Crystal  Symmetry  Case  Method  Remark  Result
MnFeCo2Ni4 intermetallic  Pmm2  -  DFT (PBE)  -  average DOS within approximately ±0.4 eV of the Fermi level 0.956 states/eV per atom; spin polarization near the Fermi level -18.46 %; largest single-site spin moment (m_max) 3.119 μB
TiNiSi4  R-3m  -  DFT (PBEsol)  -  average DOS within approximately ±0.4 eV of the Fermi level 0.344 states/eV per atom
Ga2SbBi  R3m  Te substituting for Bi, 14.3% Te  r2SCAN meta-GGA  -  average DOS within approximately ±0.4 eV of the Fermi level 0.126 states/eV per atom
PtNi2 intermetallic  P-3m1  -  PW91  -  average DOS within approximately ±0.4 eV of the Fermi level 1.346 states/eV per atom; spin polarization near the Fermi level -64.60 %; largest single-site spin moment (m_max) 0.745 μB
Ta3Ga2  P4/mbm  Si substituting for Ga, 25% Si  revPBE  -  average DOS within approximately ±0.4 eV of the Fermi level 0.321 states/eV per atom
ordered Si0.5Sn0.375Ge0.125  P-43m  neutral missing Si atom (v_Si), 32-atom supercell  DFT (PBEsol)  -  average DOS within approximately ±0.4 eV of the Fermi level 0.223 states/eV per atom
W2Al2BiSb  Amm2  -  DFT (PBE)  -  average DOS within approximately ±0.4 eV of the Fermi level 0.258 states/eV per atom; mixing enthalpy with respect to I4mm WAlBi and I4mm WAlSb 13.62 meV/atom
WMoGe2Si2  C2/m  neutral W-on-Mo antisite (W_Mo), 36-atom supercell  r2SCAN meta-GGA  -  average DOS within approximately ±0.4 eV of the Fermi level 0.144 states/eV per atom
IrO2  P42/mnm  -  BLYP  -  average DOS within approximately ±0.4 eV of the Fermi level 0.494 states/eV per atom
TaMoTe4 (tantalum molybdenum telluride)  P-6m2  neutral missing Te atom (v_Te) (next to 3 Ta), 24-atom supercell  r2SCAN+rVV10  doubtful  average DOS within approximately ±0.4 eV of the Fermi level 0.351 states/eV per atom
half-Heusler MnCoSb  -  Cu substitutional on Co (Cu_Co), 1 in every 8 substituted  DFT (PBE)  -  average DOS within approximately ±0.4 eV of the Fermi level 0.559 states/eV per atom; total magnetic moment per cell 26.03 μB; largest single-site spin moment (m_max) 3.404 μB
Ti2CN  R-3m  Mo substituting for Ti, 1 in 14  optB86b-vdW  -  average DOS within approximately ±0.4 eV of the Fermi level 0.315 states/eV per atom